A Ga atom (bonded to 4 O; 3.72 Å from the defect) at an O vacancy holding one H (charge +1; as H on metal; the missing O was bonded to 3 In and 1 Ga; nearest metals In at 2.0 Å, In at 2.1 Å, Ga at 2.1 Å, In at 2.7 Å and Ga at 3.7 Å) in amorphous In-Ga oxide (In:Ga = 3:1) was studied in LAK on r2SCAN geometries (remark: such values missed their lab check; a learned potential made the glass; the sign means little, as η is near 1), where its ⁷¹Ga C_Q equals 22.9 MHz.
Within r2SCAN+rVV10, one H2 molecule in a-SnO$_{2}$ (guest in the most stable position of one cell, its centre 2.42 Å from the nearest atom of the empty glass, nearest guest–host pair H–O at 2.08 Å) (remark: not checked against measurements; a learned potential made the glass; for the intact gas, which may also react with the glass) is found to have an E$_{sol}$ (vs. free gas, < 0 if bound) of 0.08 eV and a zero-point vibrational energy (ZPVE) correction to the solution energy of 0.12 eV.